First-principles data

a collision-limit estimate on ωB97M-V//PBE0-D3(BJ) predicts that the gas-phase reaction Ga(nacnac)3 → Ga(nacnac)2 + nacnac (nacnac: N,N'-dimethyl-2,4-pentanediiminato) (remark: not checked against measurements; the program warned about an electronic state) has an upper-bound log10 k(p→∞) at 200 °C, with k in s⁻¹ of -12.5, an upper-bound log10 k(p→∞) at 300 °C, with k in s⁻¹ of -6.3 and an upper-bound log10 k(p→∞) at 400 °C, with k in s⁻¹ of -2.0.

a collision-limit estimate on CCSD(T)//PBE0-D3(BJ) predicts that the gas-phase reaction TaH5 → TaH4 + H (remark: not checked against measurements; the program warned about an electronic state) has an upper-bound log10 k(p→∞) at 200 °C, with k in s⁻¹ of -13.0, an upper-bound log10 k(p→∞) at 300 °C, with k in s⁻¹ of -7.9 and an upper-bound log10 k(p→∞) at 400 °C, with k in s⁻¹ of -4.3.